Calculated properties

Calculations on Rb₂MnCl₆ (No. 225) with DFT-r2SCAN yield a density of 3.00 g/cm³, an energy above competing phases of -80 meV/atom and a cohesive energy of 3.14 eV/atom.

Calculations on Zn₃Al₂Te₆ (No. 146) with DFT-HSE06 yield a calculated band gap of 2.5 eV.

Calculations on zinc blende AlAs (temperature: 450) with Boltzmann equation in r²SCAN+rVV10 yield a mean lattice thermal conductivity at 450 K by the Boltzmann equation in r2SCAN of 58.66 W/(m K), a lattice thermal conductivity in its worst direction at 450 K by the Boltzmann equation in r2SCAN of 58.66 W/(m K), a ratio of the best direction's lattice thermal conductivity to the worst's at 450 K by the Boltzmann equation in r2SCAN of 1.00, a mean width of the phonons, as a share of their frequency, at 450 K by the Boltzmann equation in r2SCAN of 0.46 % and a share of the lattice thermal conductivity that is tunnelling between modes at 450 K by the Boltzmann equation in r2SCAN of 0.39 %.

Calculations on MgCdGe₂P₄ (No. 82) with r²SCAN, on the structure from r²SCANh yield an electronic permittivity in r2SCAN of 9.46.

Calculations on BeSiSbP (No. 9) with DFT-r2SCAN yield a volume of 20 Å³ per atom.

Calculations on Al₂TeSe (No. 187) with r²SCAN+rVV10 yield an energy of formation of -0.6 eV per atom.

With DFT-r2SCAN, we obtain for the (011) surface of AgZn6Ga6 (Immm) (remark: perhaps lowered by a distortion) a surface energy of 0.4 J/m².

With r²SCAN+rVV10, we obtain for NaBiGeTe₃ (No. 156) a net moment of 0.0 μB per atom.

Calculations on the (010) facet of BaBS₃ (No. 14) with DFT-r2SCAN yield a surface energy of 0.2 J/m².

With r²SCAN with independent particles and r²SCAN0's gap, at 193 nm, we obtain for cubic pyrochlore Sc₂Ge₂O₇ (gap: own, wavelength: 193, thickness: 500) a refractive index at 193 nm, if that lies below the direct gap of 2.257 and a birefringence at 193 nm, if that lies below the direct gap of 0.000.

Calculations on the (530) surface of Mg2Cd3TeS4 (Cmc21) with DFT-r2SCAN yield a surface energy of 0.4 J/m².

Calculations on K₂NaAlP₂ (No. 72) with DFT-r2SCAN yield an energy of formation of -0.7 eV per atom.

Calculations on Ca₂Pd₄As₃ (No. 119) with PBEsol with the coupling to phonons yield a Sommerfeld coefficient γ of 13.87 mJ/(mol K²).

Calculations on wurtzite-stannite Cu₂CdSiS₄ (temperature: 300, mass of: Si, mass: 118.7) with Boltzmann equation in r²SCAN, with Si's mass set to 118.7 yield a share of the lattice thermal conductivity that is tunnelling between modes at 300 K by the Boltzmann equation in r2SCAN, with one element's mass changed of 3.00 %, a share of the heat-carrying phonons' scattering that is by four-phonon collisions at 300 K by the Boltzmann equation in r2SCAN, with one element's mass changed of 14.0 %, a free path beyond which half of the heat is carried at 300 K by the Boltzmann equation in r2SCAN, with one element's mass changed of 140.1 nm, a lattice thermal conductivity along a at 300 K by the Boltzmann equation in r2SCAN, with one element's mass changed of 4.64 W/(m K), a lattice thermal conductivity along b at 300 K by the Boltzmann equation in r2SCAN, with one element's mass changed of 3.89 W/(m K) and a lattice thermal conductivity along c at 300 K by the Boltzmann equation in r2SCAN, with one element's mass changed of 5.09 W/(m K).

With r²SCAN+rVV10, we obtain for Rb₂SnTe₅ (No. 140) a volume of 36 Å³ per atom.

With r²SCAN+rVV10, we obtain for Y3InO6 (R-3) a shear modulus of 61 GPa and a Young's modulus of 162 GPa.